First-principles data

- hydroxyl-covered monoclinic ZrO2(-111) with a bridging OH density of 4.5 × 10¹⁴ cm⁻², surface O atom (bonded to Zr, and to Ti of the adsorbate; 0.8 Å above the adsorbate-free surface's top heavy atom) beside the adsorbed product of the step O-H* + TiCl4 → O-TiCl3* + HCl, adsorbed at an areal density of 0.75/nm²: r2SCAN+rVV10 (remark: the product may have lower forms) length of the O–Zr bond 2.12 Å, interatomic distance of the O-Ti bond (substrate to adsorbate) 1.70 Å